DFT results

ScGaWO6 (P-31c), on the lattice of ScInWO6 | hybrid DFT (HSE06) | theoretical energy band gap 3.54 eV
CsSnGaF₆ (No. 1), uniaxial strain ∥ [001]: -1.2% | DFT (PBEsol) | strain energy per atom 0.118 meV atom⁻¹ | uniaxial stress σ (positive in tension) -0.169 GPa
Hf₂CN₄ (No. 164) | MACE-MPA-0 (machine-learned potential) | Hill-averaged shear modulus G_H 38.89 GPa | aggregate Young's modulus Y (VRH) 107.7 GPa | elastic stiffness coefficient c11 222.6 GPa | elastic stiffness coefficient c12 140.9 GPa | elastic stiffness coefficient c13 104.5 GPa | elastic stiffness coefficient c33 259.8 GPa
Hf₃Te₂ (No. 139), uniaxial strain ∥ [100]: +4.5% | rev-vdW-DF2 | cell volume per atom 25.7 A^3/atom
CsLiS₂ (No. 44) | DFT (r2SCAN) (remark: doubtful: it relaxed to a cell whose proportions differ from the given one's by over 8%) | direction-averaged hole mass m_h (harmonic mean) 1.294 m0
Ta₄W₅ (No. 164) | AM05 | DOS near E_F (about ±0.2 eV) 0.644 states/eV per atom
Ta3Au (Cmmm) | hybrid DFT (HSE06) | theoretical energy band gap 0.00 eV [experiment: Ta3Au (A15, Pm-3n): band gap 0 eV (a metal, no gap)]
BaPdInSn (No. 160) | DFT (r2SCAN) | DOS near E_F (about ±0.2 eV) 0.485 states/eV per atom | ⟨v_F⟩ 5.576 10⁵ m/s | directionally averaged bare plasma frequency 4.111 eV | ħω_p,ab 4.470 eV | intraband plasma energy for polarisation parallel to the c axis 3.276 eV | orientationally averaged ρλ figure of merit 19.36 10⁻¹⁶ Ω m²
SrBi₂O₄ (No. 12), uniaxial strain ∥ [001]: -2% | r2SCAN+D3(BJ) | distance from Bi to its farthest first-shell neighbor 2.279 Å | ⟨ε_⊥⟩ 0.328 %
Na₂AgTlBr₂Cl₄ (No. 1) | r2SCAN+SOC | enthalpy of mixing ΔH_mix from the R3 end members Na₂AgTlCl₆ and Na₂AgTlBr₆ 2.735 meV atom⁻¹
Ba₂Te₂SeS (No. 1), biaxial ε_∥ = +2.4%, (001) plane | hybrid DFT (HSE06) (remark: without LO-TO splitting) | top zone-centre optical mode 316 cm⁻¹
NbNO (No. 12) | DFT (PBEsol) | one-third of the trace of the high-frequency dielectric tensor 9.004 | direction-averaged n(0) 3.001
ZnSnP₂ (No. 115) | DFT (r2SCAN) | lattice parameter along the a axis 4.002 Å | length of lattice vector c 5.632 Å | volumetric mass density 4.529 g/cm³ | average nearest-neighbor distance 2.412 Å | shortest bond length from Sn to its first coordination sphere 2.523 Å | distance from Sn to its farthest first-shell neighbor 2.523 Å [experiment: ZnSnP2 (chalcopyrite, I-42d): density 4.527 g/cm³ (X-ray)]
CsCl-type FeV, ε_biax = -3% in the (001) plane, all other strains zero | DFT (r2SCAN) (remark: doubtful) | lowest ω_opt(Γ) (< 0 if imaginary) 223.8 cm⁻¹
CaAg₃Ga₂ (No. 65), biaxial ε_∥ = +2%, (001) plane | DFT (PBEsol) | DOS near E_F (about ±0.2 eV) 0.364 states/eV per atom | direction-averaged in-plane stress σ_ip (positive for tension) 2.459 GPa
RhAg₄ (No. 87) | hybrid DFT (HSE06) | elastic stiffness coefficient c33 141.9 GPa | elastic stiffness coefficient c44 56.53 GPa | maximum phonon frequency at Γ (simulation cell) 167.3 cm⁻¹ | Poisson's ratio ν_H in the Hill approximation 0.347 | polycrystalline longitudinal sound velocity 3.928 km/s | speed of sound (shear waves, polycrystal) 1.901 km/s